Calculated properties

Q: What does HSE06 give for the monoclinic RbKSb2S4(100) surface [C2, monoclinic] (7.6 Å film)?
A: The computed VBM–CBM gap is 2.6 eV.